r2SCAN predicts that tetragonal Mn4N3 (space group I4/mmm, no. 139) has an energy of the lowest non-altermagnetic order relative to the lowest altermagnetic order of -100.6 meV per magnetic atom.

r2SCAN predicts that orthorhombic Sn5Nb6 (space group Immm, no. 71) has a formation energy of -0.18 eV atom⁻¹.

r2SCAN gives orthorhombic Fe2B7 (space group Pbam, no. 55) a K0 of 267 GPa.

PBEsol+DMFT at 600 K with a fixed double counting gives tetragonal Ni2LuGe3 (space group I4/mmm, no. 139) (double counting: fixed, bands: pbesol, kelvin: 600) a magnetic-ion PDOS normalized to the total DOS at the poorer DMFT gap edge (0 when the gap is absent or determined by a wide band) of 0.00 %.

r²SCAN+U predicts that monoclinic VTi2O5 (space group C2/c, no. 15) has an average volume per atom of 10.7 Å^3/atom.

r2SCAN gives a (10-11)-oriented surface of hexagonal lithium zinc antimonide a specific surface energy of 0.57 J/m2.

r²SCAN+DMFT at 600 K with a fixed double counting gives tetragonal Ir3Si (space group I4/mcm, no. 140) a magnetic-ion PDOS normalized to the total DOS at the poorer DMFT gap edge (0 when the gap is absent or determined by a wide band) of 0.00 %.

r2SCAN predicts that cubic Co5LiS8 (space group F-43m, no. 216) has a formation energy of -0.60 eV atom⁻¹.

r2SCAN predicts that monoclinic ScY7O12 (space group C2/c, no. 15) has a formation energy of -3.86 eV atom⁻¹.

diffusion Monte Carlo on cohesion (with LDA's fixed nodes, against r²SCAN) predicts that tetragonal Y2Sr3O6 (space group I4/mmm, no. 139) has a change in cohesive energy on going from DFT to diffusion QMC of -0.07 eV atom⁻¹.

PBEsol+DMFT at 600 K with a fixed double counting gives rhombohedral GaCo5Mn4 (space group R-3m, no. 166) (double counting: fixed, bands: pbesol, kelvin: 600) a magnetic-ion PDOS normalized to the total DOS at the poorer DMFT gap edge (0 when the gap is absent or determined by a wide band) of 0.00 % and a DMFT average long-lived local moment per Mn atom of 3.33 Bohr magnetons.

r2SCAN predicts that a (0 0 1)-oriented surface of tetragonal Ta2LaNaO7 (space group I-4m2, no. 119) (remark: may be polar) has a specific surface energy of 1.53 J/m2.

r2SCAN gives a (0 1 0)-oriented surface of orthorhombic Au3Rh3Sc2 (space group Pmmm, no. 47) a specific surface energy of 1.84 J/m2.

LDA against the same mixture relaxed again predicts that cubic InY3N (space group Pm-3m, no. 221) (compare: mixture) has a LDA decomposition energy (compound minus competing-phase mixture) of -135 meV per atom.

r2SCAN predicts that tetragonal GaRe2Ti3 (space group P4/mmm, no. 123) has a shear modulus G of 83 GPa and a modulus of elasticity in tension of 216 GPa.

r2SCAN predicts that Mg3Al (space group P63/mmc) has an average volume per atom of 20.6 Å^3/atom.